Simulation summary

crystal  symmetry  system  theory  result
MgSiAsP  I212121, No. 24  -  DFT (r2SCAN)  ε_elec from r2SCAN 8.19
Nb2OsB2  P4/mnc  (101) surface  DFT (PBEsol)  γ_surf 2.94 J m-2
GaBiTeO6  P312, No. 149  -  r2SCAN+rVV10 for the defects, against the other code's G0W0 band edges  p-type limit of E_F − E_V(G0W0) 1.14 eV; n-type doping limit below the G0W0 CBM 1.20 eV
TaSmN2  Pnma, No. 62  -  DFT (r2SCAN)  formation energy per atom -1.55 eV per atom
Al7MgLa2  P-4m2, No. 115  (112)-oriented surface  DFT (r2SCAN)  work function φ 4.05 eV
InSiS3  P-31m, No. 162  -  DFT (r2SCAN)  energy separation to the next conduction band at the CBM 0.89 eV; minimum energy spacing between the highest and second-highest valence bands near the band edge 0.26 eV; smallest principal effective mass of holes 0.96 m0; m_h* along the heaviest direction 2.71 m0; abs(E_v↑ − E_v↓) 0.00 eV; energy separation between the highest and second-highest valence bands at the VBM k-point 0.44 eV
Ca2Cl3F  C2/m, No. 12  -  r2SCAN+rVV10  average volume per atom 22.9 Å3/atom
orthorhombic Mo3Y2O12  Pbcn, No. 60  -  DFT (r2SCAN)  bulk elastic modulus 31 GPa